At the r2SCAN+rVV10//rev-vdW-DF2 level, Si(CH₃)₃(OC(CF₃)(CHC(CF₃)(O)))* → Si(CH₃)₂(OC(CF₃)(CHC(CF₃)(O)))* + CH₃* on the Ru(0001) surface (remark: not checked against measurements) shows a surface reaction energy ΔE, each adsorbate in its own cell of -0.66 eV.
At the RPBE//rev-vdW-DF2 level, CHCCH* dissociation into CHC* and CH* on Rh(111) (remark: not checked against measurements) shows a surface reaction energy ΔE, each adsorbate in its own cell of 0.04 eV.